First-principles data

monoclinic C3GeSi4 (Cm, No. 8)
functional: PET-MAD-S 1.6 (machine-learned potential)
ΔH_mix relative to SiGe (P63mc) and SiC (P63mc): 396.0 meV per atom